First-principles data

According to PBEsol on rescaled r2SCAN geometries, the N-S pair (interstitial N and S off-centre on a vacant Al site) in Al (space group Fm-3m) (108-site supercell) (remark: not checked against measurements; takes r2SCAN's k-mesh correction, which is too large for this functional; may include binding to the vacancy beside S) has a binding energy (of the most stable configuration found, positive if they attract) of 0.371 eV.
At the r2SCAN level, InP:Se (F-43m, N_Se = 7.3×10²⁰ cm⁻³, 3.7% of P sites) (neutral dopants in a periodic supercell, lattice constants fixed at the undoped r2SCAN+rVV10 values, without SOC) (remark: the same calculation in HSE06 missed its lab check; the sampled k-points may miss some valleys) shows an optical effective mass of the electrons of 0.282 m_e and a unscreened plasma energy of 1.89 eV.
At the ωB97M-V without VV10//ωB97X-D3(BJ) level, gaseous SiOI (name: iodooxosilicon) shows a dipole moment of 3.19 D.
At the HSE06 ΔSCF on r2SCAN geometries level, a Zn atom (neighbours O at 1.94, 2.05 and 2.09 Å; H at 1.54 Å; nearest metal Ga at 2.70 Å; 1.54 Å from the defect) at an O vacancy holding one H (charge -1; as H on metal; the missing O was bonded to 2 In and 2 Zn; nearest metals In at 1.7 Å, Zn at 1.8 Å, In at 2.1 Å, Zn at 2.3 Å and Ga at 3.4 Å) in amorphous InGaZnO₄ with a low mass density of 5.24 g cm⁻³ (remark: not checked against measurements; a learned potential made the glass; it may ionize in a larger cell; metals trap two of the electrons, and in HSE06 such forms are almost never as stable as charge +1; without the cell's charged background, about 0.2 eV higher per unit of positive charge) shows a core-level Zn 2p binding-energy shift (relative to its element's mean in the defect-free film) of -0.63 eV.
According to vdW-DF2, HCl on θ-TaN(0001) with a full NH layer in place of the next N layer (undissociated, 1.12 molecules/nm²) (remark: not checked against measurements; an idealized termination; at best metastable, as a reacted form is lower in r2SCAN+rVV10) has an adsorption energy (negative if bound) of -0.27 eV.
At the LDA + Kubo-Greenwood on PBEsol geometries level, randomly placed interstitial O atoms in ruthenium metal (space group P6₃/mmc) (3.1 defects per 100 lattice sites, static lattice, directionally averaged) (remark: not checked against measurements) shows a residual resistivity of 18.7 μΩ cm and a residual resistivity per defect concentration of 6.0 μΩ cm per % of sites.
According to r2SCAN+rVV10, Cu adatom (single) on Cu(100), top layer Cu_3Sb in composition (remark: the added element's arrangement is assumed) has a distance to the nearest Cu atom (at the easiest hop's saddle) of 2.27 Å, a height above the clean surface's outermost atom (at the easiest hop's saddle) of 1.41 Å, a Bader charge (at the easiest hop's saddle) of 0.08 e and a magnitude of its Hirshfeld spin moment (at the easiest hop's saddle) of 0.00 μB.
According to r2SCAN+rVV10, w-AlN:Sc with Sc at 50% of cation sites (biaxially strained (0%) (0001) film, single Al₂₄Sc₂₄N₄₈ SQS, coherent polarization reversal through the layered hexagonal phase) (remark: not checked against measurements) has a switching barrier of 76.8 meV per formula unit and an energy of the reversed state relative to the start, with the dopants left in place of 2.0 meV per formula unit.
According to transition-state theory on r2SCAN+rVV10, tetrakis(dimethylamido)hafnium adsorbed on a full inhibitor layer of 2,2,6,6-tetramethyl-3,5-heptanedione (enol) (bound by Hthd + OH* → C11H19O2* + H2O; 1.4 per nm²) on amorphous SiO2 with 4.1 OH per nm² (1.45 nm² cell, gas at 10 Pa) (remark: not checked against measurements; one patch of a glass that a learned potential made; the reference layer relaxed to a lower form; the slab has a lower form; with estimated vibrations) has a log10 of the equilibrium fractional coverage by the intact molecule, ignoring reactions (250 °C) of -7.5.
According to ωB97M-V//PBE0-D3(BJ), the gas-phase reaction Sb(OtBu)3 → Sb(OtBu)2 + OtBu (remark: not checked against measurements) has a bond dissociation enthalpy at 298 K of 322.1 kJ/mol, a Gibbs energy of reaction at 298 K and 1 bar of 261 kJ/mol, a Gibbs energy of reaction at 500 K and 1 bar of 217 kJ/mol and a Gibbs energy of reaction at 700 K and 1 bar of 174 kJ/mol.
At the HSE06-D3(BJ)//r2SCAN+rVV10 level, the reaction Si2H6 → SiH3* + SiH3* on bare Si0.5Ge0.5(100), with buckled dimers (p(2×2)) (1.22 nm² cell) (remark: r2SCAN+rVV10 missed its lab check on barriers; a lower path may exist; one random arrangement of the alloy) shows an activation barrier (from the adsorbed state) of 0.82 eV and a transition-state energy (relative to the separated reactants) of 0.00 eV.
According to rev-vdW-DF2 on r2SCAN+rVV10 geometries, one In atom on free-standing monolayer graphene with a pore from four removed atoms (one C and its three nearest neighbours) edged by 6 atoms each bearing one H (remark: the same calculation in r2SCAN+rVV10 missed its lab check) has a binding energy (at its deepest site, against the free atom, positive if bound) of 1.73 eV, an energy relative to the free atom (at the transition state for passing through) of 0.54 eV, an energy relative to an adatom on the pristine sheet (at its deepest site) of -0.79 eV and an energy relative to an adatom on the pristine sheet (at the transition state for passing through) of 1.48 eV.